DFT results

crystal	symmetry	method	remark	lowest Γ-point phonon frequency excluding acoustic modes (imaginary reported as negative) [cm⁻¹]
ordered Hf0.5Zr0.5B2	P6/mmm	GGA-PBEsol	-	186.6
Nb3W2Mo3	P-1	GGA-PBEsol	doubtful: it relaxed to a cell whose proportions differ from the given one's by over 8%	97.05
Co4Ni	Immm	MEAM (force field)	-	126.4
K2MgGeS4	C2	GGA-PBEsol	-	67.00
TaMoSi2C4	P3m1	GGA-PBEsol	-	65.96
Bi3InTe6	Cmc21	PET-OMat-S (machine-learned potential)	-	11.86
Ir8Rh2Co	C2/m	GGA-PBEsol	-	113.9
MgCd2ZnSe4	P3m1	GGA-PBEsol	-	29.13
Ti3Co2Cu3	P-62m	EAM (force field)	-	53.23
ZrTiAs2	P-3m1	r²SCAN	-	104.2
V4Ru4Ni5	I4/m	PET-OMat-S (machine-learned potential)	-	81.63
Hf2TiNi2	Immm	PET-OMat-S (machine-learned potential)	-	81.41
CuTa2O6	P-1	MACE-MPA-0 (machine-learned potential)	not the ground state	101.2
Sc2FeC2	C2/m	SevenNet-l3i5 (machine-learned potential)	-	106.8
Ba2SrS3	P-3m1	GGA-PBEsol	-	67.13
MgIrGe	P-62m	SevenNet-0 (machine-learned potential)	-	61.58
KCaBrI2	P21/m	GGA-PBEsol	-	34.35
BaAuSbSe3	P21/m	GGA-PBEsol	-	19.60
Fe5As	Cmmm	PET-OMat-S (machine-learned potential)	-	90.20
ordered GaP0.2Sb0.8	Imm2	PET-MAD-S 1.6 (machine-learned potential)	-	52.69
RbK2I3	Immm	PET-OMat-S (machine-learned potential)	-	37.89
Ag7In6	R-3m	GGA-PBEsol	-	24.93
Sr2Zn6Ga3	P-62m	MACE-MPA-0 (machine-learned potential)	-	55.83
HfWS4	P21	PET-MAD-S 1.6 (machine-learned potential)	-	62.70
ordered Sb2S1.5Te1.5	P2/m	rVV10	-	-71.66
Co2Pt2Ni3	C2/m	GGA-PBEsol	-	107.3
Sc4RuZnGa2	R-3m	PET-OMat-S (machine-learned potential)	-	96.03
LiVF4	Cmmm	GGA-PBEsol	-	70.25
CoPtCu	I4mm	PET-OMat-S (machine-learned potential)	-	132.3
Hf2AlN	R-3m	SevenNet-0 (machine-learned potential)	-	93.97
NiZnAs	P4/nmm	LDA	-	95.96
Zr2MoRh	Fm-3m	GGA-PBEsol	-	175.8